Calculated properties

Crystal; Symmetry; System; Theory; Remark; Result
RhAl₄; I4/m, no. 87; -; MACE-MPA-0 (machine-learned potential); -; "G_H 33.74 GPa; Hill-averaged Young's modulus 93.08 GPa; C11 183.2 GPa; C12 102.2 GPa; C13 103.2 GPa; C33 175.1 GPa"
ordered Hf₀.₅Zr₀.₅Ge; Pmc2₁, no. 26; superlattice with a 2 + 2 repeat; SevenNet-l3i5 (machine-learned potential); -; "G_H 43.59 GPa; Hill-averaged Young's modulus 117.3 GPa; maximum phonon frequency at Γ (simulation cell) 242.1 1/cm; Voigt-Reuss-Hill Poisson ratio ν_VRH 0.345; aggregate compressional wave velocity V_P 4.487 km s⁻¹; polycrystalline shear wave velocity 2.180 km s⁻¹"
ordered CdSe₀.₅S₀.₅; P3m1, no. 156; superlattice with a 1 + 1 repeat; PBEsol; -; "G_H 15.94 GPa; Hill-averaged Young's modulus 43.70 GPa; Voigt-Reuss-Hill Poisson ratio ν_VRH 0.371; aggregate compressional wave velocity V_P 3.841 km s⁻¹; polycrystalline shear wave velocity 1.740 km s⁻¹; Debye temperature Θ_D from the average sound velocity 195.9 K"
TaPdPtNi; P4/nmm; 1 + 1 superlattice; EAM (force field); doubtful: it relaxed to a cell whose proportions differ from the given one's by over 8%; "G_H 41.30 GPa; Hill-averaged Young's modulus 116.2 GPa; Voigt-Reuss-Hill Poisson ratio ν_VRH 0.407"
La₂PdPtGa₂N₂; P4̄m2, no. 115; superlattice with a 1 + 1 repeat; PET-OMat-S (machine-learned potential); -; "G_H 46.43 GPa; Hill-averaged Young's modulus 122.5 GPa; maximum phonon frequency at Γ (simulation cell) 557.1 1/cm; Voigt-Reuss-Hill Poisson ratio ν_VRH 0.319; aggregate compressional wave velocity V_P 4.496 km s⁻¹; polycrystalline shear wave velocity 2.316 km s⁻¹"
BaSr₂TeSe₂; Cc, no. 9; -; MACE-MPA-0+D3(BJ) (machine-learned potential); -; "G_H 24.41 GPa; Hill-averaged Young's modulus 60.54 GPa; maximum phonon frequency at Γ (simulation cell) 150.1 1/cm; Voigt-Reuss-Hill Poisson ratio ν_VRH 0.240; aggregate compressional wave velocity V_P 3.841 km s⁻¹; polycrystalline shear wave velocity 2.246 km s⁻¹"
Cr₂TiTe₂Se₂; Cm, no. 8; superlattice with a 1 + 1 repeat; PET-OMat-S (machine-learned potential); -; "G_H 31.49 GPa; Hill-averaged Young's modulus 77.37 GPa; maximum phonon frequency at Γ (simulation cell) 226.8 1/cm; Voigt-Reuss-Hill Poisson ratio ν_VRH 0.229; aggregate compressional wave velocity V_P 3.869 km s⁻¹; polycrystalline shear wave velocity 2.295 km s⁻¹"
Ca₂MgGa₇; P4̄m2, no. 115; -; PET-OMat-S (machine-learned potential); -; "G_H 19.89 GPa; Hill-averaged Young's modulus 52.39 GPa; C11 71.01 GPa; C12 39.17 GPa; C13 28.30 GPa; C33 97.01 GPa"